According to DFT (r2SCAN), NbN in Fm-3m (in compression along [100], other stresses relaxed) (remark: in r2SCAN the structure is unstable, or nearly so, even before it's strained) has a compressive true stress σ$_{true}$ at 0.8% compressive strain of 5.45 GPa, a compressive true stress σ$_{true}$ at 2% compressive strain of 14.3 GPa, a compressive true stress σ$_{true}$ at 4% compressive strain of 31.1 GPa, a compressive true stress σ$_{true}$ at 6% compressive strain of 53.4 GPa, a compressive true stress σ$_{true}$ at 8% compressive strain of 78.8 GPa and a compressive true stress σ$_{true}$ at 10% compressive strain of 110.8 GPa.
At the r2SCAN+rVV10 level, polar orthorhombic (Pca21) ZrO2 with Ca on 6.25% of the cation sites and compensating vacancies on 3.12% of the O sites ((001) film at +2% biaxial strain, one quasi-random Zr30Ca2O62 cell) (remark: the polar phase is strongly distorted) shows a mean atomic charge of Ca from Bader analysis of 1.60 e, a mean atomic charge of Zr from Bader analysis of 2.69 e and a mean atomic charge of O from Bader analysis of -1.35 e.
At the r2SCAN+rVV10 level, the reaction HI(g) → I(surface) + 1/2 H2(g) on initially bare Si(111), with adatoms and rest atoms (2×2), after adsorbing 7.8 I per nm² (1.53 nm² cell) (remark: this method missed its lab check on metals; a rebuilt layer, which a real surface needn't reach) shows an average reaction energy from zero to this coverage of -1.65 eV.
At the r2SCAN+rVV10 level, a gain peak (mostly the N-C stretch of CH2 bonded to C and N) in the infrared difference spectrum (after less before, reacting groups only, field normal to the surface, 20 cm-1 line width) of the step Si-H* + Hf(NEtMe)4 → Si-Hf(NEtMe)3* + HNEtMe on Si0.5Ge0.5(100)-(2×1), with one H on each dimer atom (1.2 nm² cell) (remark: not checked against measurements; one random arrangement of the alloy; the product may have lower forms) shows an integrated absorption intensity A gained per cell, as for one IR line of equal height of 20 km/mol.
According to transition-state theory with Eckart tunneling on CCSD(T)//ωB97X-D3(BJ), the exchange reaction ScCl$_{3}$(g) + SiF$_{4}$(g) → ScCl$_{2}$F(g) + SiClF$_{3}$(g) (remark: not checked against measurements; part of the path wasn't followed, so the barrier may be higher; its basis overbinds saddles with such heavy atoms, so the barrier is probably too low) has a base-10 logarithm of the limiting high-pressure rate constant k$_{∞}$ in cm³ molecule⁻¹ s⁻¹ at 100 °C of -16.2, a base-10 logarithm of the limiting high-pressure rate constant k$_{∞}$ in cm³ molecule⁻¹ s⁻¹ at 200 °C of -15.7, a base-10 logarithm of the limiting high-pressure rate constant k$_{∞}$ in cm³ molecule⁻¹ s⁻¹ at 300 °C of -15.4 and a base-10 logarithm of the limiting high-pressure rate constant k$_{∞}$ in cm³ molecule⁻¹ s⁻¹ at 400 °C of -15.2.
At the hybrid DFT (HSE06) level, interstitial H (charge 0; as H on metal; nearest metals Zn at 1.9 Å, In at 2.7 Å, Ga at 2.9 Å, Ga at 3.2 Å and In at 3.2 Å) in amorphous InGaZnO$_{4}$ (remark: not checked against measurements; a learned potential made the glass; the structure isn't a minimum in HSE06) shows a −U/2 with U = E(q+1) + E(q−1) − 2E(q), positive if this form is never stable, counting only the hydride at -1 of 2.19 eV.
At the LAK on r2SCAN geometries level, Zn$_{2}$SnO$_{4}$ (P$_{4122}$) doped with F on 1.56% of the O sites (7.7×10²⁰ cm⁻³) (periodic dopant array (neutral), site among 3 Zn and 1 Sn, lattice not relaxed for doping (undoped r2SCAN), site symmetry 1, without SOC) (remark: the same calculation in HSE06 missed its lab check; another form is close in energy, and other methods may prefer it) shows an E$_{F}$ − E$_{VBM}$ of 3.153 eV, an optical band gap widening of 0.883 eV, an electron optical effective mass of 0.402 mₑ and a Drude plasma frequency of 1.63 eV.
According to DFT (r2SCAN), interstitial O near the monoclinic HfO$_{2}$(001)/amorphous SiO$_{2}$ interface (5.1 Å into the monoclinic HfO2 from interface 2, bonded to 3 Hf + 1 O at charge +2, bonded to 3 Hf at charge -2) (remark: one site in one model; shallow levels aren't counted; the defect moves or rebonds away from this site) has a stable charge state with the Fermi level at the VBM of monoclinic HfO$_{2}$ of 2 e and a most stable charge state with the Fermi level at the conduction-band minimum of monoclinic HfO$_{2}$ of -2 e.
According to RPBE, an added Pd atom in CoSi2 in Fm-3m (having taken the site of one Co, which it pushed off) (remark: not checked against measurements) has a defect formation energy relative to the lowest-energy Pd site at the Co-rich limit where a native defect becomes spontaneous of 0.10 eV, a defect formation energy relative to the lowest-energy Pd site at the Si-rich limit where a native defect becomes spontaneous of 1.01 eV and a ΔE$_{f}$ relative to the most stable Pd site (midpoint chemical potentials) of 0.56 eV.
At the RPBE//r2SCAN+rVV10 level, the reaction O-WF5* + Me2NNH2 → O-WF4(NHNMe2)* + HF (co-reactant's ligand exchange; following O-H* + WF6 → O-WF5* + HF; the grafted W is bonded to one O of the surface) on (101)-oriented alpha-cristobalite SiO$_{2}$ with a silanol number of 4.9 OH/nm2 (all single silanols) (lateral cell size 1.63 nm²) (remark: r2SCAN+rVV10 missed its lab check on barriers) shows a ΔE‡ relative to the adsorbed reactants of 1.91 eV, a saddle-point energy relative to the reactant asymptote of 1.42 eV and a reverse barrier height measured from the adsorbed product state of 1.13 eV.
According to r2SCAN on HSE06 geometries, Pt incorporated on the Al sublattice in wurtzite AlN in P6$_{3}$mc (charge -1, spin 1, about Cs symmetry, nucleus: N with 4 Al at 1.90 to 1.91 Å, 3.05 Å from the atom with the most spin) (remark: in a test radical the isotropic part was over 25% off the all-electron value) has an a$_{iso}$(¹⁴N) of 7.31 MHz and an axial part b of the ¹⁴N hyperfine interaction (A∥ = a$_{iso}$ + 2b) of 1.06 MHz.
According to optB88-vdW//rev-vdW-DF2, the reaction HCOOH* → CHOH* + O* on Mo(110) precovered with 7.1 CO per nm² (1.12 nm² cell) (remark: the same calculation in rev-vdW-DF2 missed its lab check on clean surfaces' barriers; the barrier may be far too high, as the top wasn't joined to the reactant; no saddle, as the path falls straight to the products) has an E$_{max}$(proposed path) − E(adsorbed reactant) of 0.24 eV and a highest energy on the proposed pathway, referenced to products adsorbed on separate slabs of 1.22 eV.